First-principles data

- triclinic Fe7O8 (space group No. 2): r2SCAN+U ΔE_hull 69 meV per atom, crystallographic density Dx 5.44 g/cc
- monoclinic VPbNaO4 (space group No. 11): r2SCAN+rVV10 ΔE_hull 41 meV per atom, cohesive energy of the solid 5.11 eV per atom, crystallographic density Dx 5.37 g/cc, ΔHf (incl. SOC) -2.124 eV per atom